Calculated properties

Ni2Pt6Zn (space group P42/mnm) / r2SCAN / average volume per atom 14 Å³ per atom
La3Mg3TlIn2 (space group P-62m) / r2SCAN / average volume per atom 29 Å³ per atom
CoPd4Pt4 (space group I4/mmm) / r2SCAN / average volume per atom 15 Å³ per atom
Ca3CrN4 (space group Pbca) / r2SCAN / average volume per atom 15 Å³ per atom